tetragonal WAl₄ (I4/m) / r²SCAN / ρ: 6.418 g/cc / average distance from each atom to its closest neighbor: 2.653 Å / cell parameter a: 6.523 Å / c lattice constant: 3.548 Å / ⟨dNN⟩ (W site, 12-fold coordination): 2.773 Å; vs experimental value: WAl4 (Cm): density 6.04 g/cm³ (X-ray)
Ra3Sr3Se2O4 (P-1) / r²SCAN / ρ: 5.855 g/cc / average distance from each atom to its closest neighbor: 2.576 Å / cell parameter a: 6.645 Å / b-axis length: 6.934 Å / c lattice constant: 7.905 Å / ⟨dNN⟩ (Se site, 6-fold coordination): 3.349 Å
Ti2Ir2Rh3Pt (Fmmm) / r²SCAN / ρ: 14.38 g/cc / average distance from each atom to its closest neighbor: 2.708 Å / cell parameter a: 7.639 Å / b-axis length: 7.680 Å / c lattice constant: 7.746 Å / mean nearest-neighbour (NN) distance of platinum for a coordination number of 12: 2.718 Å
cubic ScHfIrAg (F4̄3m) / r²SCAN / ρ: 11.97 g/cc / average distance from each atom to its closest neighbor: 2.868 Å / cell parameter a: 6.623 Å / ⟨dNN⟩ (Ag site, 8-fold coordination): 2.868 Å
orthorhombic CaZr₂SO₈ (Cmmm) / HSE06 / ρ: 4.676 g/cc / average distance from each atom to its closest neighbor: 1.827 Å / cell parameter a: 6.348 Å / b-axis length: 6.670 Å / c lattice constant: 6.418 Å / ⟨dNN⟩ (S site, 6-fold coordination): 1.675 Å
orthorhombic AgAlTeSe (I2₁2₁2₁) / r²SCAN / ρ: 5.136 g/cc / average distance from each atom to its closest neighbor: 2.539 Å / cell parameter a: 6.112 Å / b-axis length: 6.311 Å / c lattice constant: 11.45 Å / mean nearest-neighbour (NN) distance of tellurium for a coordination number of 4: 2.693 Å
LiSr2CuBi2 (P-6m2) / r²SCAN / ρ: 6.460 g/cc / average distance from each atom to its closest neighbor: 2.988 Å / cell parameter a: 4.732 Å / c lattice constant: 8.796 Å / ⟨dNN⟩ (Bi site, 3-fold coordination): 2.732 Å
rhombohedral LaPdNiZn (R3m) / r²SCAN / ρ: 7.953 g/cc / average distance from each atom to its closest neighbor: 2.622 Å / cell parameter a: 4.285 Å / c lattice constant: 14.55 Å / ⟨dNN⟩ (Ni site, 10-fold coordination): 2.789 Å
rhombohedral Cd₄BeTe₅ (R3m) / HSE06 / ρ: 5.569 g/cc / average distance from each atom to its closest neighbor: 2.718 Å / cell parameter a: 4.506 Å / c lattice constant: 55.80 Å / ⟨dNN⟩ (Be site, 4-fold coordination): 2.619 Å
cubic double perovskite strontium aluminum niobate, +0.5% isotropic strain within the (110) plane / r²SCAN / ρ: 5.463 g/cc / average distance from each atom to its closest neighbor: 2.089 Å / shortest Nb nearest-neighbour distance: 1.984 Å / longest Nb–X distance (X = first-shell neighbor): 1.988 Å / strain perpendicular to the (110) plane: -0.296 %
TaV₂ Laves phase (Fd3̄m), -3% [110] uniaxial strain / r²SCAN / ρ: 10.54 g/cc / average distance from each atom to its closest neighbor: 2.614 Å / shortest V nearest-neighbour distance: 2.435 Å / longest V–X distance (X = first-shell neighbor): 2.547 Å / average lateral strain: 1.307 %
hexagonal HfMoNi₆ (P6̄m2) / r²SCAN / ρ: 10.80 g/cc / average distance from each atom to its closest neighbor: 2.501 Å / cell parameter a: 5.109 Å / c lattice constant: 4.263 Å / ⟨dNN⟩ (Mo site, 12-fold coordination): 2.575 Å
tetragonal Cu₂AlGaS₄ (I4̄) / HSE06 / ρ: 3.884 g/cc / average distance from each atom to its closest neighbor: 2.284 Å / cell parameter a: 5.354 Å / c lattice constant: 10.50 Å / ⟨dNN⟩ (S site, 4-fold coordination): 2.304 Å
Ti3MoS2Se6 (Pmm2) / r2SCAN+D3(BJ) / ρ: 5.157 g/cc / average distance from each atom to its closest neighbor: 2.501 Å / cell parameter a: 3.385 Å / b-axis length: 12.50 Å / c lattice constant: 5.919 Å / mean nearest-neighbour (NN) distance of titanium for a coordination number of 6: 2.529 Å
tetragonal sodium tellurate(VI) (Na₂TeO₄) (I4/mmm) / r²SCAN / ρ: 4.386 g/cc / average distance from each atom to its closest neighbor: 1.985 Å / cell parameter a: 3.875 Å / c lattice constant: 11.98 Å / ⟨dNN⟩ (Na site, 9-fold coordination): 2.674 Å; vs experimental value: Na2TeO4 (orthorhombic, Pbcn): density 4.28 g/cm³ (measured density)
rhombohedral cesium metaniobate (CsNbO₃) (R3m) / HSE06 / ρ: 5.885 g/cc / average distance from each atom to its closest neighbor: 2.052 Å / cell parameter a: 6.003 Å / c lattice constant: 7.427 Å / ⟨dNN⟩ (Cs site, 12-fold coordination): 3.019 Å
orthorhombic MgScZn₄ (Pmmm) / PBEsol / ρ: 5.561 g/cc / average distance from each atom to its closest neighbor: 2.639 Å / cell parameter a: 3.045 Å / b-axis length: 4.330 Å / c lattice constant: 7.492 Å / ⟨dNN⟩ (Mg site, 14-fold coordination): 2.944 Å
orthorhombic lanthanum disulphide (LaS₂) (Immm) / r²SCAN / ρ: 4.211 g/cc / average distance from each atom to its closest neighbor: 2.584 Å / cell parameter a: 4.240 Å / b-axis length: 5.588 Å / c lattice constant: 13.52 Å / average distance from S to the nearest atom: 2.465 Å; vs experimental value: LaS2 (cubic): density 4.9 g/cm³ (theoretical density)
tetragonal MgYZr₂C (P4/mmm) / r²SCAN / ρ: 4.856 g/cc / average distance from each atom to its closest neighbor: 2.535 Å / cell parameter a: 4.630 Å / c lattice constant: 4.908 Å / ⟨dNN⟩ (Y site, 2-fold coordination): 2.454 Å
kappa-Co3AlC (Pm-3m) / PBEsol / ρ: 7.199 g/cc / average distance from each atom to its closest neighbor: 1.992 Å / cell parameter a: 3.679 Å / ⟨dNN⟩ (Al site, 12-fold coordination): 2.601 Å
monoclinic Ba₃Pd₃Zn₃AlSi₂ (Cm) / PBEsol / ρ: 6.033 g/cc / average distance from each atom to its closest neighbor: 2.689 Å / cell parameter a: 7.515 Å / b-axis length: 13.02 Å / c lattice constant: 6.215 Å / conventional unit-cell parameter β: 113.8 °
orthorhombic Sc₃AlC (Cmmm) / r²SCAN / ρ: 3.147 g/cc / average distance from each atom to its closest neighbor: 2.385 Å / cell parameter a: 6.377 Å / b-axis length: 12.71 Å / c lattice constant: 4.526 Å / ⟨dNN⟩ (C site, 6-fold coordination): 2.247 Å
hexagonal CaZnGa (P6₃/mmc) / PBEsol / ρ: 4.730 g/cc / average distance from each atom to its closest neighbor: 2.751 Å / cell parameter a: 4.435 Å / c lattice constant: 7.222 Å / ⟨dNN⟩ (Ga site, 3-fold coordination): 2.560 Å
L12 Mn₃Ge (Pm3̄m), -2% isotropic strain within the (001) plane / r²SCAN / ρ: 7.455 g/cc / average distance from each atom to its closest neighbor: 2.622 Å / shortest Ge nearest-neighbour distance: 2.622 Å / longest Ge–X distance (X = first-shell neighbor): 2.672 Å / strain perpendicular to the (001) plane: 1.739 %